DFT results

surface-fluorinated rutile-type SnO2(110) with an areal F density of 9.3 nm⁻², top Sn atom (originally bonded to 5 O and 1 F) carrying 3 HCOO (the surface has 3 F fewer), surface area of 1.29 nm² per cell / r2SCAN+rVV10 (remark: a state may be metastable; sensitive to the slab's thickness) / Bader partial charge on the tin atom: 2.60 e / total ligand charge by Bader partitioning: -1.87 e / outward shift of the Sn atom: 0.79 Å / smallest bond length linking the tin atom to the surface: 2.12 Å / CN of Sn to the surface (remaining bonds, excluding ligands): 4
GaAlSb2 [#115], Sn-on-Ga substitution, atomically ordered alloy / r2SCAN+rVV10 / Bader charge of the Sn atom in charge state +1: 0.40 e